GGA-PBEsol gives Pt2YZr (space group Amm2) an energy of formation of -1.1 eV per atom.

GGA-PBE gives a two-dimensional crystal of CrGe2MoTe6 (isotropic in-plane strain of +1%) an electron affinity of 4.8 eV.